Computed values

| Compound | Space group | Case | Theory | Remark | Surface energy [J/m²] |
|---|---|---|---|---|---|
| PdNiGeSi | No. 4 | (001) facet, thickness t = 11.1 Å | PBEsol | - | 1.1 |
| Li2PdH4 | No. 139 | (101) facet, thickness t = 14.7 Å | PBEsol | doubtful: it includes the strain energy of another functional's geometry | 0.3 |
| wurtzite gallium antimonide | - | (10-10) facet, thickness t = 7.5 Å | PBEsol+D3(BJ) | doubtful: it includes the strain energy of another functional's geometry | 0.7 |
| WGeSi | Cmcm | (001) surface, 7.0 Å film | PBE | - | 1.8 |
| orthorhombic lithium magnesium nitride | - | (001) facet, thickness t = 10.0 Å | PBE | doubtful: it includes the strain energy of another functional's geometry | 1.8 |
| ZrP2 | Pnma | (010) surface, 3.5 Å film | LDA | doubtful: it includes the strain energy of another functional's geometry | 1.4 |
| NiFe | No. 187 | (11-20) facet, thickness t = 8.6 Å | r2SCAN | doubtful: it includes the strain energy of another functional's geometry | 2.2 |
| chalcopyrite lithium indium diselenide | - | (110) facet, thickness t = 4.2 Å | PBEsol+D3(BJ) | doubtful: it includes the strain energy of another functional's geometry | 0.5 |
| TiNiSi2 | Pmn21 | (100) surface, 5.7 Å film | r2SCAN | doubtful: it includes the strain energy of another functional's geometry | 1.6 |
| pyrite-type tin dioxide | No. 205 | (001) facet, thickness t = 5.1 Å | PBEsol | - | 1.5 |
| CaAgZn | No. 12 | (001) facet, thickness t = 15.9 Å | PET-OMat-S (machine-learned potential) | - | 0.5 |
| C11b molybdenum disilicide | - | (110) facet, thickness t = 4.6 Å | LDA | doubtful: it includes the strain energy of another functional's geometry | 2.5 |